{"compound": "surface reaction CH₂CC(ads) + O(ads) → CHCC(ads) + OH(ads) on Rh(211)", "method": "rev-vdW-DF2", "remark": "this method missed its lab check", "activation barrier with respect to the separately adsorbed reactants [eV]": 1.26}
{"compound": "reaction of adsorbed N,N'-dimethylacetamidinate with adsorbed HCOOH to give adsorbed N,N'-dimethylacetamidine and adsorbed HCOO on Cu(111)", "system": "HMe-amd: N,N'-dimethylacetamidine, Me-amd: N,N'-dimethylacetamidinate", "method": "r2SCAN+rVV10//rev-vdW-DF2", "remark": "the same calculation in rev-vdW-DF2 missed its lab check; the top lies below the separated reactants or products", "activation barrier with respect to the separately adsorbed reactants [eV]": -0.02}